Calculated properties

formula	space group	theory	result
tetragonal Sc5GeS4	I4/m, no. 87	phonons alone in r²SCAN, at 300 K	electronic mean free path ℓ at T = 300 K from r²SCAN, with any spin–orbit coupling correction included 5.7 nm; resistivity due to phonon scattering at 300 K, calculated with the r2SCAN functional and any correction for spin-orbit interaction 24.47 uOhm cm
PbLa4Te3	I4/mmm	the Boltzmann equation for a metal (on r²SCAN's electron-phonon coupling, with PBEsol's spin-orbit correction)	electronic mean free path ℓ at T = 300 K from r²SCAN, with any spin–orbit coupling correction included 7.9 nm; resistivity due to phonon scattering at 300 K, calculated with the r2SCAN functional and any correction for spin-orbit interaction 33.46 uOhm cm; ρ(300 K) for 8 nm × 8 nm wire (r2SCAN, SOC-corrected where applicable) 54.5 uOhm cm; Drude relaxation time at 300 K (r2SCAN, with any spin-orbit correction) 13.3 fs; ratio of the resistivity along the least conductive direction to that along the most conductive 1.01; phonon-limited electrical resistivity at 300 K in the lowest-resistivity direction 33.25 uOhm cm
trigonal NbMoGaC	P-3m1, no. 164	phonons alone in r²SCAN, at 300 K	electronic mean free path ℓ at T = 300 K from r²SCAN, with any spin–orbit coupling correction included 4.2 nm; phonon-limited electrical resistivity at 300 K 34.45 uOhm cm
NbVGeC	P-3m1	phonons alone in r²SCAN, at 300 K	electronic mean free path ℓ at T = 300 K from r²SCAN, with any spin–orbit coupling correction included 5.0 nm; resistivity due to phonon scattering at 300 K, calculated with the r2SCAN functional and any correction for spin-orbit interaction 30.61 uOhm cm